Calculations on Al on the Cd site (next to 4 Se) in ordered CdSe0.75Te0.25 (Pmm2) (dopant: Al, 25%) with WC yield a calculated energy of the lowest unoccupied state relative to the highest occupied state of 0.000 eV.
Calculations on the (110) surface of rock-salt BaO (Fm-3m) (11.7 Å film) with MACE-MPA-0 (machine-learned potential) yield a surface energy σ of 0.6 J/m^2.